When monoclinic LiBaPaTe₃ [P2₁/m, #11] is calculated with r²SCAN+rVV10, the Pa local moment is 1.41 Bohr magnetons.
We ran r²SCAN on monoclinic TiNbCu [P2₁/m, #11] and found that its Bader partial charge averaged over Ti sites is 1.10 e, its Bader partial charge averaged over Nb sites is -0.19 e and its Bader partial charge averaged over Cu sites is -0.91 e.
When Rb2TlInF6 [R-3] is calculated with HSE06, the theoretical minimum direct energy gap is 5.87 eV, the theoretical electronic band gap Eg with SOC included is 5.33 eV and the theoretical minimum direct band gap with spin-orbit coupling is 5.73 eV.
When triclinic TlRe₃S₄Cl₂ [P-1, #2] is calculated with r²SCAN+rVV10, the me* along a is 1.2 mₑ and the me* at 22° from b is 21 mₑ.
We ran r²SCAN+rVV10 on C12H10MnN4O10 [C2/c] and found that its average volume per atom is 9.3 Å^3/atom.
When cubic ZrTaRu₂ [Fm-3m, #225] is calculated with r²SCAN, the Bader partial charge averaged over Zr sites is 1.59 e, the Bader partial charge averaged over Ta sites is 1.07 e and the Bader partial charge averaged over Ru sites is -1.33 e.
When orthorhombic La₃Co₃Ga [Cmcm, #63] is calculated with r²SCAN, the E_f is -0.15 eV atom⁻¹.
When 121Sb Mössbauer spectroscopy of monoclinic TlSbCl₄ [P2₁/c, #14] is calculated with r²SCAN+rVV10, the Sb IS vs. InSb is -7.04 mm/s, the Sb quadrupole coupling constant is 9.24 mm/s, the antimony electric field gradient (Vzz) is -21.1 ×10²¹ V/m² and the asymmetry parameter of the electric field gradient at Sb is 0.13.
When tetragonal BaRhPF [P4/nmm, #129] is calculated with r²SCAN, the interband contribution to ε2 at 3 eV is 6.6 and the interband contribution to ε2 at 5 eV is 2.9.
When monoclinic Li₂Cu₂PaTe₄ [C2/m, #12] is calculated with r²SCAN+rVV10, the Bader partial charge averaged over Li sites is 0.90 e, the Bader partial charge averaged over Cu sites is 0.07 e, the Bader partial charge averaged over Pa sites is 1.76 e and the Bader partial charge averaged over Te sites is -0.92 e.
We ran r²SCAN+rVV10 on rhombohedral Rb₃SnBr₆ [R-3, #148] and found that its E above hull is 48 meV/atom, its cohesive energy Ec is 3.00 eV atom⁻¹, its mass per unit volume is 3.71 g cm⁻³ and its DFT+SOC formation energy is -1.510 eV atom⁻¹.
We ran r²SCAN+U on monoclinic NiCrO₄·H₂O [C2/c, #15] and found that its mean Bader atomic volume of nickel is 8.7 Å3, its mean Bader atomic volume of chromium is 7.1 Å3, its mean Bader atomic volume of oxygen is 15.1 Å3 and its mean Bader atomic volume of hydrogen is 1.7 Å3.
When orthorhombic CaAg₃Ga₂ [Cmmm, #65] is calculated with r²SCAN (remark: metallic, and in good metals electrons carry most of the heat), the electronic heat conductivity λe at 300 K by the Wiedemann–Franz–Lorenz law is 42 W/(m K), the ratio of bulk to shear moduli (K/G) is 2.29, the longitudinal wave velocity is 4.10 km s⁻¹, the shear wave velocity is 2.15 km s⁻¹, the vm is 2.41 km s⁻¹, the Debye temperature θD is 266 K and the minimal lattice thermal conductivity (k_min) is 0.65 W/(m K).
When monoclinic K₂CrHf₂S₆ [C2/m, #12] is calculated with r²SCAN, the occupied S 3p band center relative to the valence band maximum is -3.93 eV.
When hexagonal HfRe₂ [P6₃/mmc, #194] is calculated with r²SCAN, the real dielectric function ε1(633 nm) is -1.6 and the imaginary part of the relative permittivity at 633 nm is 39.
We ran r²SCAN on monoclinic Zr₂BeAs [P2₁/m, #11] and found that its beryllium electric field gradient (Vzz) is 0.29 ×10²¹ V/m², its asymmetry parameter of the electric field gradient at Be is 0.91, its size of the Be NMR quadrupolar coupling CQ is 0.372 MHz, its maximum beryllium nuclear quadrupole resonance (NQR) frequency is 0.210 MHz, its arsenic electric field gradient (Vzz) is -2.47 ×10²¹ V/m² and its asymmetry parameter of the electric field gradient at As is 0.19.